DFT results

1. monoclinic ZrO2 (P21/c), F on O's site, charge 0, spin 1/2, on the O site with 3 Zr at a mean 2.09 Å, about C1 symmetry, nucleus: Zr with 7 O at 2.03 to 2.29 Å, 3.95 Å from the atom with the most spin: HSE net spin on the atom (in its Voronoi cell) 0.026 electrons, net s spin on the atom (in its PAW sphere) 0.002 electrons, net d spin on the atom (in its PAW sphere) 0.020 electrons
2. monoclinic HfO2 (No. 14), complex formed by a native O interstitial and a native O interstitial (O_{i}–O_{i}), charge -1, spin 1/2, about C1 symmetry, nucleus: Hf with 7 O at 2.05 to 2.25 Å, 3.02 Å from the atom with the most spin: DD-PBE0 on HSE06 geometries (remark: this charge is never the stable one) net spin on the atom (in its Voronoi cell) -0.009 electrons
3. zincblende Si0.5Ge0.5, Fe in an interstitial position (Fe_{i}), an ordered alloy, charge +1, spin 3/2, about C3v symmetry, nucleus: Si with 4 Ge at 2.40 Å, 4.62 Å from the atom with the most spin, mean of 3 alike: HSE net spin on the atom (in its Voronoi cell) 0.004 electrons, net s spin on the atom (in its PAW sphere) 0.001 electrons, net p spin on the atom (in its PAW sphere) 0.002 electrons
4. beta-Si3N4, complex formed by H in an interstitial position and a P dopant on a Si site (H_{i}–P_{Si}), charge -1, spin 1/2, about C1 symmetry, nucleus: Si with 4 N at 1.72 to 1.74 Å, 2.59 Å from the atom with the most spin: r2SCAN on HSE06 geometries (remark: this charge is never the stable one) net spin on the atom (in its Voronoi cell) 0.035 electrons
5. hexagonal La2O3 (No. 164), complex formed by a vacancy on the La sublattice and a N dopant on an O site (VLa–NO), charge +1, spin 1/2, on the O site with 4 La at a mean 2.39 Å, about C1 symmetry, nucleus: La with 7 O at 2.36 to 2.67 Å, 3.93 Å from the atom with the most spin: HSE net spin on the atom (in its Voronoi cell) 0.005 electrons, net d spin on the atom (in its PAW sphere) 0.002 electrons, net f spin on the atom (in its PAW sphere) 0.001 electrons
6. 4H-SiC, N in an interstitial position (N_{i}), 4H polytype, charge +2, spin 1/2, about Cs symmetry, nucleus: Si with 4 C at 1.84 to 1.90 Å, 2.65 Å from the atom with the most spin: DD-PBE0 on HSE06 geometries net spin on the atom (in its Voronoi cell) 0.057 electrons
7. Si, Se-vacancy complex (VSi–SeSi), charge 0, spin 1, about C3v symmetry, nucleus: Si with 3 Si at 2.35 to 2.37 Å, with the most spin, mean of 3 alike: DD-PBE0 on HSE06 geometries (remark: the ground state is unsure) net spin on the atom (in its Voronoi cell) 0.354 electrons
8. rutile SnO2 (P42/mnm), Mg on Sn's site, charge +1, spin 3/2, about Cs symmetry, nucleus: Sn with 6 O at 2.06 to 2.10 Å, 4.26 Å from the atom with the most spin, mean of 2 alike: r2SCAN on HSE06 geometries (remark: a lower, rearranged state exists; the ground state is unsure) net spin on the atom (in its Voronoi cell) 0.000 electrons
9. HfSiO4 (I41/amd), vacancy of O, charge -3, spin 1/2, about Cs symmetry, nucleus: Hf with 6 O at 2.20 to 2.74 Å, 1 Si at 2.53 Å and 1 Hf at 3.06 Å, with the most spin: PBEsol on HSE06 geometries (remark: the state is in doubt) net spin on the atom (in its Voronoi cell) 0.322 electrons
10. alpha-quartz SiO2 (P3221), Mg on Si's site next to N on O's site, charge 0, spin 1/2, about C1 symmetry, nucleus: Si with 3 O at 1.59 to 1.62 Å and 1 N at 1.79 Å, 1.79 Å from the atom with the most spin: HSE net spin on the atom (in its Voronoi cell) 0.012 electrons, net s spin on the atom (in its PAW sphere) -0.004 electrons, net p spin on the atom (in its PAW sphere) -0.003 electrons, net d spin on the atom (in its PAW sphere) 0.006 electrons
11. InGaZnO4 (No. 10), complex formed by F in an interstitial position and an Al dopant on a Ga site (F_{i}–Al_{Ga}), Ga and Zn ordered in rows, charge +2, spin 3/2, about C1 symmetry, nucleus: F with 1 Al at 1.84 Å and 2 Zn at 2.01 to 2.03 Å, part of the defect, 2.28 Å from the atom with the most spin: r2SCAN on HSE06 geometries net spin on the atom (in its Voronoi cell) 0.028 electrons
12. GaAs, vacancy on the As sublattice (VAs), charge +2, spin 1/2, about C3v symmetry, nucleus: As with 4 Ga at 2.45 to 2.46 Å, 6.03 Å from the atom with the most spin, mean of 6 alike: r2SCAN on HSE06 geometries (remark: this charge is never the stable one) net spin on the atom (in its Voronoi cell) 0.004 electrons